DFT results

- high-temperature hexagonal BaAl2O4: a calculation of Eu²⁺'s light (r2SCAN+U ΔSCF and a learned potential's force constants) FWHM of the Eu²⁺ emission band at 300 K 351 meV
- Li4CaO3 (No. 166): a calculation of Eu²⁺'s light (r2SCAN+U ΔSCF and a learned potential's force constants) FWHM of the Eu²⁺ emission band at 300 K 255 meV